DFT results

Task: estimate the r2SCAN with hybrid band edges result for the interface between Y0.9Al0.1O1.5 and GaN (remark: a learned potential made the glass; this method failed a lab check: barrier for electrons).
Answer: conduction band offset (Y0.9Al0.1O1.5 relative to GaN) 1.519 eV

Task: estimate the r2SCAN+rVV10 with HSE06 band edges result for an orthorhombic TiSi (110) contact to cubic BaSnO3 (110) (remark: this method failed a lab check: a barrier's change between two metals on one substrate).
Answer: φ_Bn -0.44 eV and φ_Bp 3.03 eV

Q: What does r2SCAN+rVV10 with HSE06 band edges give for a face-centered cubic Al (111) contact to layered hexagonal MgMoN2 (0001) (remark: this method failed a lab check: a barrier's change between two metals on one substrate)?
A: The φ_Bn is 1.47 eV and the φ_Bp is -0.19 eV.

Q: What does r2SCAN+rVV10 with HSE06 band edges give for a rock-salt ThGe (100) contact to orthorhombic In4Te3 (010) (remark: this method failed a lab check: a barrier's change between two metals on one substrate)?
A: The φ_Bn is 0.28 eV and the φ_Bp is 0.19 eV.

Task: estimate the r2SCAN+rVV10 with HSE06 band edges result for Ti (10-11)/1L-MoSi2N4 (remark: this method failed a lab check: a barrier's change between two contacts, against spectra).
Answer: φ_Bn -0.035 eV and φ_Bp 2.412 eV

Q: What does r2SCAN with HSE06 band edges give for the interface between TaPt3 and GaN (0001) (remark: this method failed its lab check)?
A: The φ_Bn is 0.17 eV and the φ_Bp is 2.99 eV.

Task: estimate the r2SCAN with HSE06 band edges result for the interface between ZrB12 and AlGaN2 (0001) (remark: this method failed its lab check).
Answer: φ_Bn 2.42 eV and φ_Bp 1.76 eV

Q: What does r2SCAN+rVV10 with HSE06 band edges give for As (01-12)/1L-MoSi2N4 (remark: this method failed a lab check: a barrier's change between two contacts, against spectra)?
A: The φ_Bn is 0.766 eV and the φ_Bp is 1.611 eV.

Task: estimate the r2SCAN with HSE06 band edges result for Co on ZnO(0001) (remark: this method failed its lab check).
Answer: φ_Bn 0.73 eV and φ_Bp 1.77 eV

Q: What does r2SCAN with HSE06 band edges give for the interface between Pt3Pb and diamond (111) (remark: this method failed its lab check)?
A: The φ_Bn is 4.04 eV and the φ_Bp is 1.25 eV.

Task: estimate the r2SCAN with HSE06 band edges result for the interface between Hf3Ge2 and Si (100).
Answer: φ_Bn 0.23 eV and φ_Bp 0.89 eV

Q: What does r2SCAN with HSE06 band edges give for the interface between HfB2 and GaN (0001) (remark: this method failed its lab check)?
A: The φ_Bn is 1.84 eV and the φ_Bp is 1.31 eV.

Q: What does r2SCAN with HSE06 band edges give for the interface between Ta5Si3 and 3C-SiC (100) (remark: this method failed its lab check)?
A: The φ_Bn is 0.36 eV and the φ_Bp is 1.87 eV.

Task: estimate the r2SCAN meta-GGA result for CoSi2/Si(001) contact with the sevenfold interface structure and Bi dopant atoms on interfacial Si sites (1.69×10¹⁴ per cm²) (remark: an idealized interface; this method failed its lab check).
Answer: Schottky barrier height for electrons 0.06 eV and valence-band Schottky barrier 0.71 eV

Q: What does r2SCAN+rVV10 with HSE06 band edges give for a CoAl (110)/ZrO2 (101) (tetragonal zirconia type) stack?
A: The φ_Bn is 1.59 eV.

Q: What does r2SCAN with HSE06 band edges give for the interface between ScRu and Cd2SeTe (110) (remark: this method failed its lab check)?
A: The φ_Bn is -0.27 eV and the φ_Bp is 1.37 eV.

Q: What does r2SCAN with hybrid band edges give for the interface between Pr0.6Ti0.4O1.03N0.44 and GaN (remark: a learned potential made the glass; this method failed a lab check: barrier for electrons; 4f levels left out)?
A: The conduction band offset (Pr0.6Ti0.4O1.03N0.44 relative to GaN) is 0.984 eV.

Q: What does r2SCAN with hybrid band edges give for the interface between Ga0.6Si0.4O1.24N0.31 and 4H-SiC (remark: a learned potential made the glass; this method failed a lab check: barrier for electrons)?
A: The conduction band offset (Ga0.6Si0.4O1.24N0.31 relative to 4H-SiC) is 0.401 eV.

Q: What does r2SCAN+rVV10 with HSE06 band edges give for a Mn5Si3-type Y5Si3 (10-10) contact to orthorhombic Ca2SnO4 (010) (remark: this method failed a lab check: a barrier's change between two metals on one substrate)?
A: The φ_Bn is 0.67 eV and the φ_Bp is 3.80 eV.

Q: What does r2SCAN+rVV10 with HSE06 band edges give for a CuAu (101)/rock salt-type MgO (110) stack?
A: The φ_Bn is 3.48 eV.

Q: What does r2SCAN with HSE06 band edges give for the interface between TaAl3 and Ga2AsSb (110) (remark: this method failed its lab check)?
A: The φ_Bn is 0.15 eV and the φ_Bp is 0.26 eV.

Task: estimate the r2SCAN meta-GGA result for Ga_Ge at the PdGe(001)/Ge(111) interface (1.2×10¹⁴ per cm²) (remark: an idealized interface; this method failed its lab check).
Answer: Schottky barrier height for electrons 0.22 eV and valence-band Schottky barrier 0.13 eV

Task: estimate the r2SCAN+rVV10 with HSE06 band edges result for P42/nmc Nb4O5(100) on P-4m2 AlGaAs2(100) [zincblende (110)] (remark: this method failed a lab check: a barrier's change between two metals on one substrate).
Answer: φ_Bn 0.91 eV and φ_Bp 0.84 eV

Q: What does r2SCAN with HSE06 band edges give for the interface between Ta and CdSe (000-1) (remark: this method failed a lab check: a barrier's change between two contacts on one III–V crystal; this method failed a lab check: a barrier's change between two nitrides or other such compounds on Si or Ge)?
A: The φ_Bn is -0.38 eV and the φ_Bp is 1.80 eV.

Task: estimate the r2SCAN+rVV10 with HSE06 band edges result for Cmcm TaB(001) on P212121 Ag2GeO3(011) (remark: this method failed a lab check: a barrier's change between two metals on one substrate).
Answer: φ_Bn -0.25 eV and φ_Bp 1.49 eV

Q: What does r2SCAN with HSE06 band edges give for Yb on AlN(000-1) (remark: this method failed its lab check)?
A: The φ_Bn is 2.03 eV and the φ_Bp is 3.58 eV.

Q: What does r2SCAN+rVV10 with HSE06 band edges give for a tetragonal CuAl2 (211) contact to cubic CdTe (110) (remark: this method failed a lab check: a barrier's change between two metals on one substrate)?
A: The φ_Bn is 0.07 eV and the φ_Bp is 1.22 eV.

Task: estimate the r2SCAN with HSE06 band edges result for the interface between PtSn and diamond (110) (remark: this method failed its lab check).
Answer: φ_Bn 4.05 eV and φ_Bp 1.25 eV

Task: estimate the r2SCAN with HSE06 band edges result for the interface between Mo2N and SiGe (110) (remark: this method failed its lab check).
Answer: φ_Bn 0.75 eV and φ_Bp 0.29 eV

Q: What does r2SCAN+rVV10 with HSE06 band edges give for Ta2Se/1L-WSi2N4 (remark: this method failed a lab check: a barrier's change between two contacts, against spectra)?
A: The φ_Bn is 0.887 eV and the φ_Bp is 1.807 eV.

Task: estimate the r2SCAN+rVV10 with HSE06 band edges result for P42/mnm MoO2(101) on P63/mmc BaAgSb(0001) (remark: this method failed a lab check: a barrier's change between two metals on one substrate).
Answer: φ_Bn 0.83 eV and φ_Bp -0.48 eV

Task: estimate the r2SCAN with HSE06 band edges result for the interface between CuTe and 6H-SiC (0001) (remark: this method failed its lab check).
Answer: φ_Bn 0.71 eV and φ_Bp 2.20 eV